DFT results

gas-phase reaction Rh(acac) + SiH₂Cl₂ → RhH(SiHCl₂)(acac), acac: acetylacetonate by ωB97X-D3(BJ) (remark: the bond is only partly broken in the product) -> Si···H separation in the product after cleavage of this bond 1.83 Å, Si-H Mayer BO (cleaved bond, product) 0.39, r_Rh–Si (new bond, product geometry) 2.16 Å, MBO of the newly formed Rh–Si bond in the product 1.02, r_Rh–H (new bond, product geometry) 1.60 Å, MBO of the newly formed Rh–H bond in the product 0.58
fourth transition state in the aqueous oxidation of the Si-H bond of Si(NH2)3-H (a cluster model of hydrogen-rich nitride or polysilazane) by H2O2, 3 further explicit waters, etchant at 1 mol/L, multistep oxidation; at this point: 2 H transfers by B3LYP-D4/C-PCM -> d(Si–H) for the bond to the leaving group 1.503 Å, abs(ν_imag) 562 cm-1
intermediate in the aqueous cleavage of the Si-H bond of Si(SiH3)F2-H (a cluster model of silicon) by water, 3 further explicit waters, in pure water, associative path; at this point: adduct by B3LYP-D4/C-PCM -> d(Si–H) for the bond to the leaving group 1.484 Å, new Si–O bond length 1.715 Å, angle between the newly formed bond and the leaving-group bond 118 °
second transition state in the aqueous oxidation of the Si-H bond of Si(OSiH3)3-H (a cluster model of silicon's native oxide) by H2O2 with NH3, 3 further explicit waters, etchant at 1 mol/L, its parts already together, multistep oxidation; at this point: H-O forms, Si-H breaks and O-O breaks by B3LYP-D4/C-PCM -> d(Si–H) for the bond to the leaving group 1.594 Å, abs(ν_imag) 619 cm-1
gaseous SiH2(NCMe), NCMe: acetonitrile by PBE0-D3(BJ) -> Si-H bond length (central atom to ligand) 1.518 Å, Si-N bond length (central atom to ligand) 1.882 Å, q(Si) of the central atom, IAO 0.06 e, q_Bader(Si), central atom 1.49 e
intermediate in the aqueous oxidation of the Si-H bond of Si(OSiH3)2(SiH3)-H (a cluster model of silicon's native oxide) by peracetic acid, 3 further explicit waters, etchant at 1 mol/L, multistep oxidation; at this point: adduct by B3LYP-D4/C-PCM -> d(Si–H) for the bond to the leaving group 1.487 Å
gaseous SiH(OH)2, name: hydridodihydroxosilicon by ωB97X-D3(BJ) -> Si–H interatomic distance (central atom to ligand) 1.495 Å, shortest Si–O bond length (central atom to ligand) 1.645 Å, longest Si(center)–O(ligand) distance 1.657 Å, minimum H-Si-O angle 104 °, max. bond angle H-Si-O 112 °, O–Si–O angle 107 °
second transition state in the aqueous cleavage of the Si-H bond of Si(GeH3)(SiH3)2-H (a cluster model of SiGe) by F⁻, 3 further explicit waters, etchant at 1 mol/L, associative path; at this point: Si-H breaks and H transfer by B3LYP-D4/C-PCM -> d(Si–H) for the bond to the leaving group 2.168 Å, abs(ν_imag) 141 cm-1
gaseous SiHEt3⁺, doublet, cation of: triethylsilane by ωB97X-D3(BJ) -> Si–H interatomic distance (central atom to ligand) 1.480 Å, shortest Si–C bond length (central atom to ligand) 1.844 Å, longest Si(center)–C(ligand) distance 2.174 Å, smallest ∠(C–Si–C) 103 °, widest angle at silicon between two Si–C bonds 119 °, minimum C-Si-H angle 97 °
fourth intermediate in the aqueous oxidation of the Si-H bond of SiHF2-H by HO2⁻, 3 further explicit waters, etchant at 1 mol/L, multistep oxidation; at this point: adduct by B3LYP-D4/C-PCM -> d(Si–H) for the bond to the leaving group 1.489 Å, new Si–O bond length 1.804 Å, angle between the newly formed bond and the leaving-group bond 83 °
protonolysis reaction SiH(CH₃)₃(g) + HI(g) → SiI(CH₃)₃(g) + H₂(g) by ωB97X-D3(BJ) -> bond length r(Si–H) (reactant 1, reacting bond) 1.49 Å, Mayer bond order of the reacting Si-H bond in the first reactant 0.94, Hirshfeld charge of Si in the first reactant 0.36 e, reacting H-I bond distance in reactant 2 1.61 Å, Mayer bond index for the H-I bond that reacts in the second reactant 0.99
gaseous SiH2Et, name: ethyldihydridosilicon by ωB97X-D3(BJ) -> Si–H interatomic distance (central atom to ligand) 1.491 Å, Si–C interatomic distance (central atom to ligand) 1.882 Å, C–Si–H valence angle 111 °, H–Si–H angle 109 °
intermediate in the aqueous cleavage of the Si-H bond of Si(GeH3)2(SiH3)-H (a cluster model of SiGe) by HF, 3 further explicit waters, etchant at 1 mol/L, associative path; at this point: adduct by B3LYP-D4/C-PCM -> d(Si–H) for the bond to the leaving group 1.489 Å, new Si–F bond length 1.879 Å, angle between the newly formed bond and the leaving-group bond 87 °
transition state for the gas-phase ligand-exchange reaction SiH₂I₂ + Al(C₂H₅)₃ → SiHI₂CH₂CH₃ + AlH(C₂H₅)₂, singlet path by ωB97X-D3(BJ) -> distance between the Si and H atoms of the bond being broken 1.58 Å, Si-H Mayer bond order (breaking bond) 0.53, distance between the Al and C atoms of the bond being broken 2.12 Å, Al-C Mayer bond order (breaking bond) 0.55, forming Si–C bond length 2.19 Å, Mayer bond order between the bond-forming Si and C atoms 0.59
gaseous SiH3⁺, singlet, cation of: silyl radical by ωB97X-D3(BJ) -> Si–H interatomic distance (central atom to ligand) 1.467 Å, H–Si–H angle 120 °
gaseous SiHMe2, name: hydridodimethylsilicon by ωB97X-D3(BJ) -> Si–H interatomic distance (central atom to ligand) 1.493 Å, Si–C interatomic distance (central atom to ligand) 1.880 Å, C–Si–C angle 111 °, C–Si–H valence angle 110 °
gas-phase CuCl + SiH₂Cl₂ → CuH(SiHCl₂)Cl oxidative addition transition state, triplet path by ωB97X-D3(BJ) -> distance between the Si and H atoms of the bond being broken 1.57 Å, Si-H Mayer bond order (breaking bond) 0.57, forming Cu–Si bond length 2.48 Å, Mayer bond order between the bond-forming Cu and Si atoms 0.71, forming Cu–H bond length 1.78 Å, Mayer bond order between the bond-forming Cu and H atoms 0.26
gaseous SiH2(OMe)⁻, singlet, anion of: dihydrido(methoxo)silicon by ωB97X-D3(BJ) -> Si–H interatomic distance (central atom to ligand) 1.559 Å, r(Si-O) 1.746 Å, H–Si–H angle 92 °, H–Si–O valence angle 98 °
gaseous SiHF2Br⁻, doublet, anion of: bromodifluorosilane by ωB97X-D3(BJ) -> r(Si-H) 1.498 Å, shortest Si–F bond length (central atom to ligand) 1.636 Å, longest Si(center)–F(ligand) distance 1.676 Å, r(Si-Br) 2.571 Å, minimum Br-Si-F angle 93 °, max. bond angle Br-Si-F 163 °
gas-phase abstraction SiH(N(CH3)2)3 + H → Si(N(CH3)2)3 + H2 by ωB97X-D3(BJ) -> bond length r(Si–H) (reactant 1, reacting bond) 1.49 Å, Mayer bond order of the reacting Si-H bond in the first reactant 0.97, Hirshfeld charge of Si in the first reactant 0.41 e
gas-phase reaction SiCl(CH3)3 + SiH(OSiH3)3 → SiH(CH3)3 + SiCl(OSiH3)3, second reactant: a molecular model of a hydride; surface modeled: silica by ωB97X-D3(BJ) -> length of the newly formed Si–H bond in the first product 1.49 Å, BO_Mayer(Si–H) of the new bond in product 1 0.94, Hirshfeld partial charge on the Si atom of the first product 0.36 e, length of the new silicon–chlorine bond in the second reaction product 2.06 Å, Mayer's bond order for the new silicon-chlorine bond in the second-listed product 1.12, Hirshfeld charge q(Si) at the reaction site of product 2 0.57 e
second transition state in the aqueous oxidation of the Si-H bond of Si(OH)F2-H by peracetic acid, 3 further explicit waters, etchant at 1 mol/L, multistep oxidation; at this point: H transfer by B3LYP-D4/C-PCM -> d(Si–H) for the bond to the leaving group 1.474 Å, abs(ν_imag) 474 cm-1
transition state for the gas-phase ligand-exchange reaction SiHCl₃ + SiH₂I₂ → SiCl₃I + SiH₃I, singlet path by ωB97X-D3(BJ) -> forming Si–H bond length 1.63 Å, Mayer bond order between the bond-forming Si and H atoms 0.43
transition state for the gas-phase ligand-exchange reaction SiHCl₃ + Al(CH₃)₃ → SiCl₃CH₃ + AlH(CH₃)₂, singlet path by ωB97X-D3(BJ) -> distance between the Si and H atoms of the bond being broken 1.61 Å, Si-H Mayer bond order (breaking bond) 0.51, distance between the Al and C atoms of the bond being broken 2.17 Å, Al-C Mayer bond order (breaking bond) 0.46, forming Si–C bond length 2.06 Å, Mayer bond order between the bond-forming Si and C atoms 0.77
the intermediate in the aqueous cleavage of the Si-H bond of Si(SiH3)(PH2)(OH)-H (a cluster model of silicon with phosphorus) by HF2⁻, 3 further explicit waters, etchant at 1 mol/L, associative path; at this point: adduct by B3LYP-D4/C-PCM -> d(Si–H) for the bond to the leaving group 1.485 Å, new Si–F bond length 1.842 Å, angle between the newly formed bond and the leaving-group bond 87 °
gas-phase oxidative addition IrCp + SiH2Cl2 → IrH(SiHCl2)Cp by ωB97X-D3(BJ) -> Si···H separation in the product after cleavage of this bond 2.44 Å, Si-H Mayer BO (cleaved bond, product) 0.11, r_Ir–Si (new bond, product geometry) 2.23 Å, MBO of the newly formed Ir–Si bond in the product 1.09, r_Ir–H (new bond, product geometry) 1.60 Å, MBO of the newly formed Ir–H bond in the product 0.83
intermediate in the aqueous cleavage of the Si-H bond of Si(SiH3)(OH)2-H (a cluster model of silicon) by HF, 3 further explicit waters, etchant at 1 mol/L, associative path; at this point: adduct by B3LYP-D4/C-PCM -> d(Si–H) for the bond to the leaving group 1.490 Å, new Si–F bond length 1.787 Å, angle between the newly formed bond and the leaving-group bond 88 °
insertion SiH(CH₃)₃(g) + SiH₂(g) → CH₃Si(CH₃)₂SiH₃(g) by ωB97X-D3(BJ) -> bond length r(Si–H) (reactant 1, reacting bond) 1.49 Å, Mayer bond order of the reacting Si-H bond in the first reactant 0.94, Hirshfeld charge of Si in the first reactant 0.36 e
transition state of the gas-phase oxidative addition Ir(Me-amd)(CO)2 + SiH4 → IrH(Me-amd)(SiH3)(CO)2, singlet path; Me-amd: N,N'-dimethylacetamidinate by ωB97X-D3(BJ) -> distance between the Si and H atoms of the bond being broken 1.61 Å, Si-H Mayer bond order (breaking bond) 0.71, forming Ir–Si bond length 2.73 Å, Mayer bond order between the bond-forming Ir and Si atoms 0.28, forming Ir–H bond length 1.78 Å, Mayer bond order between the bond-forming Ir and H atoms 0.28
intermediate in the aqueous oxidation of the Si-H bond of SiH2(SiH3)-H (a cluster model of silicon) by peracetic acid, 3 further explicit waters, etchant at 1 mol/L, multistep oxidation; at this point: adduct by B3LYP-D4/C-PCM -> d(Si–H) for the bond to the leaving group 1.499 Å, new Si–O bond length 1.983 Å, angle between the newly formed bond and the leaving-group bond 78 °
the reactant complex of the gas-phase ligand exchange SiH3N(CH3)2 + Al(CH3)2Cl → SiH2ClN(CH3)2 + AlH(CH3)2, singlet by ωB97X-D3(BJ) -> Si–H distance (bond broken in the reaction) 1.47 Å, Mayer bond order of the Si–H bond broken in the reaction 0.96, Al–Cl distance (bond broken in the reaction) 2.17 Å, Mayer bond order of the Al–Cl bond broken in the reaction 0.97, d(Si–Cl) for the bond formed by the reaction 3.25 Å, Mayer bond order for the silicon–chlorine bond established in the course of the reaction 0.07
insertion SiH₂Cl₂(g) + SiF₂(g) → SiHCl₂SiHF₂(g) by ωB97X-D3(BJ) -> bond length r(Si–H) (reactant 1, reacting bond) 1.47 Å, Mayer bond order of the reacting Si-H bond in the first reactant 0.94, Hirshfeld charge of Si in the first reactant 0.35 e